First-principles data

N_Si in the vicinity of the Si4O5N2/Si(001) interface, 7.3 Å into the Si from interface 1 by HISS (remark: one site in one model; shallow levels aren't counted) → thermodynamically stable charge state with the Fermi level at the Si valence band maximum 1 e, stable charge state at the Si CBM -1 e
interstitial H atom near the interface of a HfO2 layer on Si(001), 0.1 Å into the amorphous HfO2 from interface 2, the lower (001) face of Si against HfO2, bonded to 2 Si at charge +1, bonded to 1 Si at charge -1 by HSE06 hybrid DFT (remark: one site in one model; shallow levels aren't counted) → thermodynamically stable charge state with the Fermi level at the Si valence band maximum 1 e, stable charge state at the Si CBM -1 e